DFT results

Crystal; Space group; Functional; Remark; Formation energy [eV/atom]
Fe13Sn2Ge; P4/mmm, tetragonal; DFT (r2SCAN); -; 0.03
HgB2SnO6; R-3, rhombohedral; DFT (LDA); doubtful: it includes the strain energy of another functional's geometry; -2.04
Zr2Se3Te; C2/m, monoclinic; vdW-DF-C09; doubtful: it includes the strain energy of another functional's geometry; -1.29
Ga2AlAs3; P31m; hybrid DFT (HSE06); -; -0.51
PdAu5Cu8; Cmmm; DFT (LDA); doubtful: it includes the strain energy of another functional's geometry; 0.00
Ir4P5N3; P1; DFT (r2SCAN); -; -0.33
Sc3UCo6Ge2; P3m1, trigonal; DFT (PBEsol); -; -0.49
Ti8AlGa5; C2/m; SevenNet-0 (machine-learned potential); -; -0.37
Y10FeNiTe8; P4/m, tetragonal; DFT (r2SCAN); -; -1.25
Sc2TiSnN; P4/mmm, tetragonal; DFT (r2SCAN); -; -1.18
V3CrMoAl; I4/mmm, tetragonal; SevenNet-l3i5 (machine-learned potential); -; -0.14
Zr3NbCu2; P4/mmm, tetragonal; PET-MAD-S 1.6 (machine-learned potential); -; -0.05
Ta3Mo5; I4mm, tetragonal; BEEF-vdW; doubtful: it includes the strain energy of another functional's geometry; -0.12
HfTiSe2Te2; Cm, monoclinic; DFT (LDA); doubtful: it includes the strain energy of another functional's geometry; -0.97
Y4ZnAl; P4/mmm, tetragonal; mBEEF; doubtful: it includes the strain energy of another functional's geometry; -0.27
Sc4CoCu3; P4/mmm, tetragonal; DFT (r2SCAN); -; -0.30